According to DFT (LDA), Bi on the Pb site in PbSiGe2 in R3m, rhombohedral (substituted fraction x = 1/7) has a mean density of states in a window of roughly ±0.4 eV centred on EF of 0.158 states/eV per atom.